Simulation summary

rock-salt CdS(001) surface, 10.8 Å thin film by DFT (PBEsol) -> ⟨dNN⟩ 2.643 Å, film thickness (nucleus to nucleus) 8.227 Å, min. internuclear distance 2.610 Å
orthorhombic B₃P₂N (Cmc2₁) by DFT (r2SCAN) -> directional harmonic mean hole mass ⟨1/mh*⟩⁻¹ 0.536 mₑ